Computed values

At the LDA level, GeSc2Se2Te2 in R-3m shows a DOS near EF (about ±0.2 eV) of 0.826 states/eV per atom.
According to PBEsol, CrHf₄N₅ in I4/m, no. 87 has a DOS near EF (about ±0.2 eV) of 0.369 states/eV per atom, a spin polarisation near the Fermi level of 11.67 % and a max. atomic spin moment ms of 1.990 Bohr magnetons.
At the PW91 level, Mo₂N₅Nb₃ in C2/m, no. 12 shows a DOS near EF (about ±0.2 eV) of 0.495 states/eV per atom.
At the LDA level, CsCl-type PdZr shows a DOS near EF (about ±0.2 eV) of 1.208 states/eV per atom and an avg. Fermi velocity vF of 4.720 10⁵ m/s.
According to PBEsol, α-zirconium monosilicide in Pnma, no. 62 (-3% biaxial strain parallel to (001)) has a DOS near EF (about ±0.2 eV) of 0.289 states/eV per atom, an energy difference ΔE with respect to the unstrained lattice of 34.33 meV/atom and a half-trace of the in-plane stress tensor (compression negative) of -11.19 GPa.
According to PBEsol, InLiO in P4/mmm, no. 123 has a DOS near EF (about ±0.2 eV) of 0.155 states/eV per atom and an avg. Fermi velocity vF of 7.628 10⁵ m/s.
According to vdW-DF-C09, BGaNSb in R3m, no. 160 has a DOS near EF (about ±0.2 eV) of 0.119 states/eV per atom.
According to r²SCAN, MnP-type palladium monogermanide has a DOS near EF (about ±0.2 eV) of 0.240 states/eV per atom.
According to rSCAN, CGeSi₂ in Cm, no. 8 (+2% biaxial strain parallel to (010)) (remark: doubtful: the k-mesh, or the interpolation on it, may be too coarse) has a DOS near EF (about ±0.2 eV) of 0.136 states/eV per atom.
According to r²SCAN, HfPt2NiSi4 in Pm has a DOS near EF (about ±0.2 eV) of 0.383 states/eV per atom.
At the PBE+D3(BJ) level, MnS₂Se₂V in P6̄m2, no. 187 (remark: not the ground state) shows a DOS near EF (about ±0.2 eV) of 0.592 states/eV per atom, a spin polarisation near the Fermi level of 38.09 % and a max. atomic spin moment ms of 1.261 Bohr magnetons.
At the LDA (VWN) level, rock-salt TiN in Fm-3m (+3% shear strain between [001] and [110]) shows a DOS near EF (about ±0.2 eV) of 0.424 states/eV per atom and an avg. Fermi velocity vF of 6.967 10⁵ m/s.
At the PBEsol level, Al₄MoTi in Amm2, no. 38 (-1% biaxial strain parallel to (010)) shows a DOS near EF (about ±0.2 eV) of 0.669 states/eV per atom, an energy difference ΔE with respect to the unstrained lattice of 1.990 meV/atom and a half-trace of the in-plane stress tensor (compression negative) of -1.914 GPa.
According to PBE, BiO₃Ru in R3c, no. 161 has a DOS near EF (about ±0.2 eV) of 0.697 states/eV per atom.
At the PBE level, AsSbSiZn in R3m, no. 160 shows a DOS near EF (about ±0.2 eV) of 0.339 states/eV per atom and an avg. Fermi velocity vF of 4.321 10⁵ m/s.
At the PBE level, potassium hexachlorotantalate(IV) in Fm3̄m, no. 225 shows a DOS near EF (about ±0.2 eV) of 0.702 states/eV per atom.
At the PBEsol level, a nanosheet of rhenium ditelluride shows a DOS near EF (about ±0.2 eV) of 0.694 states/eV per atom.
According to rev-vdW-DF2, La8Te in P-62m (+1.5% biaxial strain in the (11-20) plane) has a DOS near EF (about ±0.2 eV) of 1.407 states/eV per atom.
At the PBE level, CuS₂Ta in P6₃mc, no. 186 (-1.5% biaxial strain parallel to (0001)) shows a DOS near EF (about ±0.2 eV) of 0.037 states/eV per atom, an energy difference ΔE with respect to the unstrained lattice of 4.825 meV/atom and a half-trace of the in-plane stress tensor (compression negative) of -3.039 GPa.
At the PBEsol level, CHfNZr in Cm, no. 8 (+2% biaxial strain parallel to (010)) shows a DOS near EF (about ±0.2 eV) of 0.256 states/eV per atom.
At the PBE level, Co2PI in P-6m2 shows a DOS near EF (about ±0.2 eV) of 0.809 states/eV per atom and an avg. Fermi velocity vF of 2.924 10⁵ m/s.
According to PBEsol, STaTe in P6̄m2, no. 187 has a DOS near EF (about ±0.2 eV) of 1.087 states/eV per atom.
According to PBEsol, BaTi2ZrO6 in R32 (at 6 GPa) has a DOS near EF (about ±0.2 eV) of 0.510 states/eV per atom, a spin polarisation near the Fermi level of 36.71 % and a max. atomic spin moment ms of 0.558 Bohr magnetons.
At the WC level, GeMoSi in P4/mmm, no. 123 (+1.5% biaxial strain parallel to (001), zero out-of-plane strain) shows a DOS near EF (about ±0.2 eV) of 0.146 states/eV per atom.
According to rSCAN, B20 nickel monosilicide has a DOS near EF (about ±0.2 eV) of 0.320 states/eV per atom.
At the rev-vdW-DF2 level, CPtSiSn in P3m1, no. 156 (same cell size and shape as GeSiCSn) shows a DOS near EF (about ±0.2 eV) of 0.321 states/eV per atom.
At the PBEsol level, ZnMgGa2Ge2 in P3m1 (on the lattice of LiMgGa2Ge2) shows a DOS near EF (about ±0.2 eV) of 0.326 states/eV per atom.
According to PBE, MoN₂Ti in Pmm2, no. 25 (remark: doubtful) has a DOS near EF (about ±0.2 eV) of 0.080 states/eV per atom.
At the LDA level, HfZrNi2Si4 in Pm (+1.5% biaxial strain in the (001) plane, other dimensions held) shows a DOS near EF (about ±0.2 eV) of 0.301 states/eV per atom.
At the r²SCAN level, rock salt zirconium nitride (+2.4% biaxial strain parallel to (001)) shows a DOS near EF (about ±0.2 eV) of 0.337 states/eV per atom, an avg. Fermi velocity vF of 9.963 10⁵ m/s, an energy difference ΔE with respect to the unstrained lattice of 24.94 meV/atom and a half-trace of the in-plane stress tensor (compression negative) of 12.80 GPa.
According to PBE, TiReS4 in P-6m2 (on the lattice of WReS4) has a DOS near EF (about ±0.2 eV) of 0.683 states/eV per atom, a spin polarisation near the Fermi level of 31.86 % and a max. atomic spin moment ms of 0.481 Bohr magnetons.
According to TPSS, Cr₂I₂OTe in Pmm2, no. 25 has a DOS near EF (about ±0.2 eV) of 0.482 states/eV per atom, a spin polarisation near the Fermi level of 87.12 % and a max. atomic spin moment ms of 3.355 Bohr magnetons.